Calculated properties

O3-NaScO2 [R-3m], (11-20) surface, 9.4 Å film by LDA (remark: doubtful: it includes the strain energy of another functional's geometry) -> γ$_{surf}$ 1.70 J m⁻²
(11$\bar{2}$0)-oriented Ca$_{2}$NCl surface [R$\bar{3}$m], 5.4-Å-thick slab by PBEsol -> γ$_{surf}$ 1.10 J m⁻²